Calculated properties

Calculations on a Ca substitutional on Zr adjacent to a Ti substitutional on Zr in monoclinic ZrO₂ (P2₁/c, No. 14) (charge -2, atom: Ti with 7 O at 1.79 to 2.66 Å, part of the defect) with r²SCAN ΔSCF (remark: such values missed their lab check, which had only other elements) yield a Ti 2p core-level shift with respect to Ti_Zr in the 0 charge state of -0.53 eV, an initial-state component of the Ti 2p XPS chemical shift, referenced to titanium substituting for zirconium in the 0 charge state of -0.74 eV and a final-state contribution to the Ti 2p core-level shift relative to Ti on the Zr site in charge state 0 of 0.21 eV. With LAK ΔSCF on r²SCAN geometries, we obtain for a Ti atom (bonded to 5 N at 2.00 to 2.13 Å and 1 F at 2.17 Å; bonded to the added F; 4.1 Å into the electrode from the electrode's other outer plane) at interstitial F (2.3 Å into the electrode from the electrode's outer plane) in a stack of TiN(001)/amorphous HfO₂/TiN(001) with an excess of 5.2 O atoms nm⁻² (remark: atoms' shifts narrowly missed their lab check; one small model of the interface; the stack has a lower, rebuilt form; includes a wider rearrangement of the stack; atoms move off their sites; a lower structure may be missing) a change in the same atom's Ti 2p binding energy on introducing the defect of -0.09 eV. With PBEsol ΔSCF on r²SCAN geometries, we obtain for Si on Hf's site next to Ti on Hf's site in monoclinic HfO2 (P21/c) (charge 0, atom: Ti with 6 O at 1.83 to 2.28 Å, part of the defect) (remark: such values missed their lab check, which had only other elements) a Ti 2p core-level shift with respect to Ti_Hf in the 0 charge state of -0.13 eV. Calculations on a Ti atom (bonded to 5 O at 1.75 to 2.18 Å and 1 N at 2.06 Å; bonded to the added O; 1.9 Å into the amorphous Al2O3 from the electrode's outer plane) at interstitial O (1.7 Å into the amorphous Al2O3 from the electrode's outer plane) in a stack of amorphous Al2O3 between TiN(001) electrodes with 5.2 more O per nm² with PBEsol ΔSCF on r²SCAN geometries (remark: atoms' shifts narrowly missed their lab check; one small model of the interface; the stack has a lower, rebuilt form; includes a wider rearrangement of the stack; atoms move off their sites; a final state screened by an electron from the metal, up to 1 eV under the poorly screened one) yield a change in the same atom's Ti 2p binding energy on introducing the defect of 0.42 eV, an initial-state term of ΔE_B(Ti 2p) relative to the same atom in the defect-free model of -0.05 eV and a core-hole screening contribution to the Ti 2p shift with respect to the same atom in the absence of the defect of 0.47 eV. With r²SCAN ΔSCF, we obtain for a Sc substitutional on Hf adjacent to a Ti substitutional on Hf in HfZrO₄ (Pc, No. 7) (polar orthorhombic phase, Hf and Zr in alternate (001) planes, charge -1, atom: Ti with 7 O at 1.83 to 2.44 Å, part of the defect) (remark: such values missed their lab check, which had only other elements) a Ti 2p core-level shift with respect to Ti_Hf in the 0 charge state of -0.26 eV, an initial-state component of the Ti 2p XPS chemical shift, referenced to titanium substituting for hafnium in the 0 charge state of -0.31 eV and a final-state contribution to the Ti 2p core-level shift relative to Ti on the Hf site in charge state 0 of 0.05 eV. With PBEsol ΔSCF on r²SCAN geometries, we obtain for a Ti substitutional on Mo adjacent to H in an interstitial position in molybdenite (MoS₂) (P6₃/mmc, No. 194) (2H polytype, at the measured lattice, charge -1, atom: Ti with 6 S at 2.39 to 2.42 Å, part of the defect) (remark: such values missed their lab check, which had only other elements) a Ti 2p core-level shift with respect to Ti_Mo in the -2 charge state of 0.49 eV.